{"compound": "La2Ta4SiGe3C2", "space_group": "I4mm", "method": "r2SCAN-L", "remark": "doubtful: it includes the strain energy of another functional's geometry", "formation energy referenced to the P4/mmm phases of LaTa2Si2C and LaTa2Ge2C [meV atom⁻¹]": -0.606}